Calculated properties

Crystal & System & Functional & Remark & Result \\
\hline
reaction Ru(hfac)2* → Ru(CF3C(O)CC(CF3)O)(hfac)* + H* on Ru(0001) & hfac: hexafluoroacetylacetonate & harmonic transition-state theory on rev-vdW-DF2 & this method missed its lab check on barriers & log10(kf/s⁻¹) at 200 °C 1.2; log10(kf/s⁻¹) at 300 °C 3.4; log10(kf/s⁻¹) at 400 °C 5.0; log10 of the reverse rate coefficient in s⁻¹ per surface site at 300 °C, for unit coverages of the reacting species 3.0 \\
the reaction CH2CHCH* → CH2CHC* + H* on Rh(111) & - & harmonic transition-state theory on r2SCAN+rVV10//rev-vdW-DF2 & the same calculation in rev-vdW-DF2 missed its lab check on barriers; the slab's lower magnetic state isn't used & log10(kf/s⁻¹) at 200 °C 10.9; log10(kf/s⁻¹) at 300 °C 11.3; log10(kf/s⁻¹) at 400 °C 11.5; log10 of the reverse rate coefficient in s⁻¹ per surface site at 300 °C, for unit coverages of the reacting species 8.1 \\
the reaction Ti(N(CH3)2)(NH)* → Ti(NH)* + N(CH3)2* on N/Ti-terminated TiN(100) & - & harmonic transition-state theory on rev-vdW-DF2 & this method missed its lab check on barriers; an earlier saddle may be higher & log10(kf/s⁻¹) at 200 °C -4.3; log10(kf/s⁻¹) at 300 °C -1.2; log10(kf/s⁻¹) at 400 °C 0.9; log10 of the reverse rate coefficient in s⁻¹ per surface site at 300 °C, for unit coverages of the reacting species 11.0 \\
the reaction Ti(N(CH3)2)* → Ti(CH3NCH2)* + H* on Al-terminated Al3Ti(110) & - & harmonic transition-state theory on r2SCAN+rVV10//rev-vdW-DF2 & the same calculation in rev-vdW-DF2 missed its lab check on barriers; the program warned about an electronic state; the barrier may be too low, as DFT didn't follow the whole path & log10(kf/s⁻¹) at 200 °C 5.2; log10(kf/s⁻¹) at 300 °C 6.5; log10(kf/s⁻¹) at 400 °C 7.4 \\
the reaction AlH2(N(CH3)3)* → AlH2* + N(CH3)3* on Al/Ir-terminated IrAl(110) & - & harmonic transition-state theory on RPBE//rev-vdW-DF2 & a bond is so stretched that an adsorbate may be little more than its pieces; only an estimate, as no saddle converged & log10(kf/s⁻¹) at 200 °C 7.4; log10(kf/s⁻¹) at 300 °C 8.6; log10(kf/s⁻¹) at 400 °C 9.4; log10 of the reverse rate coefficient in s⁻¹ per surface site at 300 °C, for unit coverages of the reacting species 11.1 \\
reaction Mo(N(CH3)2)* → Mo(CH3NCH2)* + H* on Mo(321) & - & harmonic transition-state theory on optB88-vdW//rev-vdW-DF2 & the same calculation in rev-vdW-DF2 missed its lab check on barriers & log10(kf/s⁻¹) at 200 °C 8.7; log10(kf/s⁻¹) at 300 °C 9.4; log10(kf/s⁻¹) at 400 °C 9.8; log10 of the reverse rate coefficient in s⁻¹ per surface site at 300 °C, for unit coverages of the reacting species 2.7 \\
Cl atom transfer from adsorbed Nb(CH3)3Cl2 to the Si-terminated NbSi2(10-12) surface, leaving Nb(CH3)3Cl* & - & harmonic transition-state theory on RPBE//rev-vdW-DF2 & the barrier may be too low, as DFT didn't follow the whole path; the reactant is unbound in this method, so this means little & log10(kf/s⁻¹) at 200 °C 11.7; log10(kf/s⁻¹) at 300 °C 12.0; log10(kf/s⁻¹) at 400 °C 12.3 \\
reaction Ir(cyclo[CCH2CH2CHCHCH2CH2CH])(MeCp)* → Ir(MeCp)* + cyclo[CCH2CH2CHCHCH2CH2CH]* on Ir(111) & - & harmonic transition-state theory on RPBE//rev-vdW-DF2 & only an estimate, as no saddle converged & log10(kf/s⁻¹) at 200 °C -1.9; log10(kf/s⁻¹) at 300 °C 0.9; log10(kf/s⁻¹) at 400 °C 2.9; log10 of the reverse rate coefficient in s⁻¹ per surface site at 300 °C, for unit coverages of the reacting species -4.7 \\
reaction Hacac* → acac* + H* on Ni/Si-terminated NiSi(111) & Hacac: acetylacetone (enol), acac: acetylacetonate & harmonic transition-state theory on optB88-vdW//rev-vdW-DF2 & the same calculation in rev-vdW-DF2 missed its lab check on barriers & log10(kf/s⁻¹) at 200 °C 12.1; log10(kf/s⁻¹) at 300 °C 12.4; log10(kf/s⁻¹) at 400 °C 12.6; log10 of the reverse rate coefficient in s⁻¹ per surface site at 300 °C, for unit coverages of the reacting species 0.8; log10 of the reactive sticking probability at 300 °C 0.0 \\
reaction Co(Me-amd)2* → Co(Me-amd)* + Me-amd* on Co/Si-terminated CoSi(100) & Me-amd: N,N'-dimethylacetamidinate & harmonic transition-state theory on RPBE//rev-vdW-DF2 & the barrier may be far too high, as the path may not begin at the reactant's lowest pose; DFT didn't follow the whole path & log10(kf/s⁻¹) at 200 °C -3.9; log10(kf/s⁻¹) at 300 °C -0.8; log10(kf/s⁻¹) at 400 °C 1.4; log10 of the reverse rate coefficient in s⁻¹ per surface site at 300 °C, for unit coverages of the reacting species -3.7; log10 of the reactive sticking probability at 300 °C -4.0 \\
step Al(acac)(CH3)_ads → Al(CH3)_ads + acac_ads on the Al/Ni-terminated NiAl(110) slab & acac: acetylacetonate & harmonic transition-state theory on r2SCAN+rVV10//rev-vdW-DF2 & the same calculation in rev-vdW-DF2 missed its lab check on barriers; DFT didn't follow the whole path & log10(kf/s⁻¹) at 200 °C 1.4; log10(kf/s⁻¹) at 300 °C 3.4; log10(kf/s⁻¹) at 400 °C 4.7; log10 of the reverse rate coefficient in s⁻¹ per surface site at 300 °C, for unit coverages of the reacting species 9.7 \\
the reaction Al(C2H5)2(CH3O)* → Al(C2H5)(CH3O)* + C2H5* on Al-terminated Al3Ta(110) & - & harmonic transition-state theory on optB88-vdW//rev-vdW-DF2 & the same calculation in rev-vdW-DF2 missed its lab check on barriers; an earlier saddle may be higher; no saddle, and the path may rise further & log10(kf/s⁻¹) at 200 °C 12.5; log10(kf/s⁻¹) at 300 °C 12.9; log10(kf/s⁻¹) at 400 °C 13.1; log10 of the reverse rate coefficient in s⁻¹ per surface site at 300 °C, for unit coverages of the reacting species 13.1; log10 of the reactive sticking probability at 300 °C 0.0 \\
reaction Ti(N(CH3)2)2* → Ti(CH3NCH2)(N(CH3)2)* + H* on Al-terminated γ-TiAl(110) & - & harmonic transition-state theory on RPBE//rev-vdW-DF2 & may include the slab's own magnetism; the barrier may be too low, as DFT didn't follow the whole path & log10(kf/s⁻¹) at 200 °C 7.6; log10(kf/s⁻¹) at 300 °C 8.5; log10(kf/s⁻¹) at 400 °C 9.2 \\
CH3CCH2* dissociation to CH2CCH2* and H* on the Mo/N termination of β-Mo2N(001) & - & harmonic transition-state theory on optB88-vdW//rev-vdW-DF2 & the same calculation in rev-vdW-DF2 missed its lab check on barriers & log10(kf/s⁻¹) at 200 °C 11.3; log10(kf/s⁻¹) at 300 °C 11.6; log10(kf/s⁻¹) at 400 °C 11.9; log10 of the reverse rate coefficient in s⁻¹ per surface site at 300 °C, for unit coverages of the reacting species 6.9 \\
decomposition of adsorbed CH3CH(CH3)NC(CH3)(O)NC(CH3)CH3 to adsorbed CH3CH(CH3)NC(CH3)O and adsorbed CH3C(CH3)N on the Co(0001) surface & - & harmonic transition-state theory on optB88-vdW//rev-vdW-DF2 & the same calculation in rev-vdW-DF2 missed its lab check on barriers & log10(kf/s⁻¹) at 200 °C 10.0; log10(kf/s⁻¹) at 300 °C 10.3; log10(kf/s⁻¹) at 400 °C 10.5; log10 of the reverse rate coefficient in s⁻¹ per surface site at 300 °C, for unit coverages of the reacting species -7.1 \\
reaction H2* + Cl* → HCl* + H* on Si-terminated C54-TiSi2(111) & - & harmonic transition-state theory on RPBE//rev-vdW-DF2 & DFT didn't follow the whole path & log10(kf/s⁻¹) at 200 °C, per site at unit coverages 0.3; log10(kf/s⁻¹) at 300 °C, per site at unit coverages 1.9; log10(kf/s⁻¹) at 400 °C, per site at unit coverages 3.0; log10 of the reverse rate coefficient in s⁻¹ per surface site at 300 °C, for unit coverages of the reacting species 9.1 \\
reaction Al(CH3CH(CH2)CH3)(acac)* → Al(CH3CH(CH2)CH3)* + acac* on Al-terminated RuAl(100) & acac: acetylacetonate & harmonic transition-state theory on r2SCAN+rVV10//rev-vdW-DF2 & the same calculation in rev-vdW-DF2 missed its lab check on barriers; DFT didn't follow the whole path & log10(kf/s⁻¹) at 200 °C -11.8; log10(kf/s⁻¹) at 300 °C -7.1; log10(kf/s⁻¹) at 400 °C -3.8; log10 of the reverse rate coefficient in s⁻¹ per surface site at 300 °C, for unit coverages of the reacting species 12.9 \\
the reaction ScHCl2* → ScCl2* + H* on Al/Sc-terminated Al3Sc(111) & - & harmonic transition-state theory on RPBE//rev-vdW-DF2 & - & log10(kf/s⁻¹) at 200 °C 11.8; log10(kf/s⁻¹) at 300 °C 12.0; log10(kf/s⁻¹) at 400 °C 12.2; log10 of the reverse rate coefficient in s⁻¹ per surface site at 300 °C, for unit coverages of the reacting species 10.8 \\
surface reaction BCl* + H* → HCl* + B* on the W(110) surface & - & harmonic transition-state theory on r2SCAN+rVV10//rev-vdW-DF2 & the same calculation in rev-vdW-DF2 missed its lab check on barriers; the path may rise further; only an estimate, as no saddle converged & log10(kf/s⁻¹) at 200 °C, per site at unit coverages -6.3; log10(kf/s⁻¹) at 300 °C, per site at unit coverages -2.7; log10(kf/s⁻¹) at 400 °C, per site at unit coverages -0.1 \\
dissociation of Si3H8* into SiH3SiHSiH3* and H* on the Si-terminated (112) surface of tetragonal MoSi2 precovered with 16.9 Si/nm² & A = 1.24 nm² & harmonic transition-state theory on optB88-vdW//rev-vdW-DF2 & the same calculation in rev-vdW-DF2 missed its lab check on clean surfaces' barriers; the surface itself rearranges; the layer rearranges into a lower form than its reference; the layer has a lower arrangement that the search missed; counts from the reactant's rearranged layer & log10(kf/s⁻¹) at 200 °C 7.7; log10(kf/s⁻¹) at 300 °C 8.4; log10(kf/s⁻¹) at 400 °C 8.9; log10 of the reverse rate coefficient in s⁻¹ per surface site at 300 °C, for unit coverages of the reacting species -2.8 \\
the reaction CH3CHCH2* → CH3CCH2* + H* on Si-terminated tetragonal WSi2(112) & - & harmonic transition-state theory on RPBE//rev-vdW-DF2 & - & log10(kf/s⁻¹) at 200 °C -1.4; log10(kf/s⁻¹) at 300 °C 1.1; log10(kf/s⁻¹) at 400 °C 2.9; log10 of the reverse rate coefficient in s⁻¹ per surface site at 300 °C, for unit coverages of the reacting species -2.3; log10 of the reactive sticking probability at 300 °C -12.3 \\
elementary step CH3C(CH2)NCHC* → CH2C(CH2)NCHC* + H* on the Ni-terminated (100) surface of δ-Ni2Si (axes b < a < c) & - & harmonic transition-state theory on optB88-vdW//rev-vdW-DF2 & the same calculation in rev-vdW-DF2 missed its lab check on barriers; the surface itself rearranges & log10(kf/s⁻¹) at 200 °C 3.7; log10(kf/s⁻¹) at 300 °C 5.3; log10(kf/s⁻¹) at 400 °C 6.4; log10 of the reverse rate coefficient in s⁻¹ per surface site at 300 °C, for unit coverages of the reacting species 8.0 \\
H atom transfer from adsorbed HCN to the Si-terminated CoSi2(111) surface, leaving CN* & - & harmonic transition-state theory on optB88-vdW//rev-vdW-DF2 & the same calculation in rev-vdW-DF2 missed its lab check on barriers & log10(kf/s⁻¹) at 200 °C 1.9; log10(kf/s⁻¹) at 300 °C 3.9; log10(kf/s⁻¹) at 400 °C 5.4; log10 of the reverse rate coefficient in s⁻¹ per surface site at 300 °C, for unit coverages of the reacting species 5.3; log10 of the reactive sticking probability at 300 °C -2.4 \\
elementary step CH3C(O)CC(CH3)O* → CH3C(C)O* + CH3CO* on the Ru/Si-terminated (110) surface of RuSi in the CsCl structure type & - & harmonic transition-state theory on r2SCAN+rVV10//rev-vdW-DF2 & the same calculation in rev-vdW-DF2 missed its lab check on barriers & log10(kf/s⁻¹) at 200 °C 2.2; log10(kf/s⁻¹) at 300 °C 3.9; log10(kf/s⁻¹) at 400 °C 5.1; log10 of the reverse rate coefficient in s⁻¹ per surface site at 300 °C, for unit coverages of the reacting species 7.5 \\